DFT results

[r²SCAN] Ga solute at the Σ5(210)[001] STGB in bcc Mo, most stable solute configuration, Γ = 1/0.89 atoms/nm²: nearest Mo neighbor distance of the Ga solute = 2.54 Å, Bader charge of the Ga solute = -0.39 e, atomic volume of the Ga solute (Voronoi) = 15.0 Å3